Calculated properties

* orthorhombic NbTaMo₄ (space group Cmmm), +4.5% shear strain between [100] and [001]: HISS density of states within about 0.2 eV of the Fermi energy 0.324 states/eV per atom, strain energy per atom 16.92 meV atom⁻¹, shear stress 7.518 GPa
* Hf2Mn3Fe (space group R-3m), -1% uniaxial strain along [0001]: HSE06 density of states within about 0.2 eV of the Fermi energy 0.291 states/eV per atom, DOS spin polarization near E_F 53.88 %, max. atomic spin moment m_s 3.802 μB
* hexagonal Nb₃N (space group P6̄m2): r2SCAN density of states within about 0.2 eV of the Fermi energy 0.705 states/eV per atom, Fermi velocity averaged over the Fermi surface 4.060 10⁵ m/s
* Hf2Pb (space group Cmcm): LAK density of states within about 0.2 eV of the Fermi energy 0.740 states/eV per atom
* rhombohedral Sr₂MgAl (space group R3m): HSE06 density of states within about 0.2 eV of the Fermi energy 0.707 states/eV per atom, Fermi velocity averaged over the Fermi surface 4.071 10⁵ m/s
* orthorhombic W₂Ta (space group Cmcm), on the lattice of W2Mo: r2SCAN density of states within about 0.2 eV of the Fermi energy 0.379 states/eV per atom
* antiperovskite Gd₃AlC, -1.2% biaxial strain in the (001) plane: r2SCAN density of states within about 0.2 eV of the Fermi energy 0.476 states/eV per atom, DOS spin polarization near E_F -26.15 %, max. atomic spin moment m_s 7.023 μB, strain energy per atom 3.817 meV atom⁻¹, half-trace of the in-plane stress tensor (compression negative) -2.174 GPa
* cubic AlLa (space group Pm3̄m): LDA density of states within about 0.2 eV of the Fermi energy 0.460 states/eV per atom, Fermi velocity averaged over the Fermi surface 3.930 10⁵ m/s
* tetragonal Mn₂AlGe (space group I4mm): PBEsol density of states within about 0.2 eV of the Fermi energy 0.630 states/eV per atom, Fermi velocity averaged over the Fermi surface 2.030 10⁵ m/s, G_VRH 97.48 GPa, modulus of elasticity (Hill average) 245.1 GPa, elastic tensor component C11 328.4 GPa, elastic tensor component C12 58.23 GPa
* tetragonal RhNi₂Al₃ (space group P4/mmm): rSCAN density of states within about 0.2 eV of the Fermi energy 0.373 states/eV per atom
* orthorhombic HfVB₂ (space group Amm2): MS-B86bl density of states within about 0.2 eV of the Fermi energy 0.427 states/eV per atom, Fermi velocity averaged over the Fermi surface 4.018 10⁵ m/s
* rhombohedral CoPt₂NiSi₂ (space group R3m), -0.75% biaxial strain in the (0001) plane: r2SCAN+rVV10 density of states within about 0.2 eV of the Fermi energy 0.316 states/eV per atom, strain energy per atom 1.276 meV atom⁻¹, half-trace of the in-plane stress tensor (compression negative) -1.994 GPa
* tetragonal NiCuIn₄ (space group P4/mmm), on the lattice of NiAgIn4: WC density of states within about 0.2 eV of the Fermi energy 0.405 states/eV per atom
* MgAu2ZnAl (space group P3m1): HSE06 density of states within about 0.2 eV of the Fermi energy 0.228 states/eV per atom
* rhombohedral LiRuBi₂O₆ (space group R3): PBEsol (remark: not the ground state) density of states within about 0.2 eV of the Fermi energy 0.353 states/eV per atom, DOS spin polarization near E_F 13.69 %, G_VRH 37.18 GPa, modulus of elasticity (Hill average) 95.57 GPa, elastic tensor component C11 158.9 GPa, elastic tensor component C12 85.07 GPa
* hexagonal Mo₃Rh₂Co (space group P6̄m2), at 2 GPa: r2SCAN density of states within about 0.2 eV of the Fermi energy 0.942 states/eV per atom, DOS spin polarization near E_F -4.65 %, max. atomic spin moment m_s 1.237 μB